First-principles data

BaMg₂Bi₂ (Fddd)
functional: r2SCAN+rVV10
average net Bader charge per Ba atom: 1.35 e
average net Bader charge per Mg atom: 1.50 e
average net Bader charge per Bi atom: -2.18 e

ordered Hf₀.₅Zr₀.₂₅Ti₀.₂₅N (P2/m)
functional: r2SCAN
average net Bader charge per Hf atom: 2.11 e
average net Bader charge per Zr atom: 1.97 e
average net Bader charge per Ti atom: 1.71 e
average net Bader charge per N atom: -1.97 e

Rb₂Mg₂TeO₆ (C2/m)
functional: r2SCAN
average net Bader charge per Rb atom: 0.86 e
average net Bader charge per Mg atom: 1.75 e
average net Bader charge per Te atom: 3.34 e
average net Bader charge per O atom: -1.43 e

Ti₃RuO₈ (Immm)
functional: r2SCAN
average net Bader charge per Ti atom: 2.38 e
average net Bader charge per Ru atom: 1.93 e
average net Bader charge per O atom: -1.13 e

Ti₄FeNi (F4̄3m)
functional: r2SCAN
average net Bader charge per Ti atom: 0.95 e
average net Bader charge per Fe atom: -1.73 e
average net Bader charge per Ni atom: -2.08 e

La₆FeNi₂ (P2₁/c)
functional: r2SCAN
average net Bader charge per La atom: 0.76 e
average net Bader charge per Fe atom: -1.41 e
average net Bader charge per Ni atom: -1.57 e

Y₂Mg₂Ge₃ (C2/m)
functional: r2SCAN
average net Bader charge per Y atom: 1.68 e
average net Bader charge per Mg atom: 1.52 e
average net Bader charge per Ge atom: -2.13 e

ZrCu₇In₅ (Imm2)
functional: r2SCAN
average net Bader charge per Zr atom: 1.44 e
average net Bader charge per Cu atom: -0.25 e
average net Bader charge per In atom: 0.06 e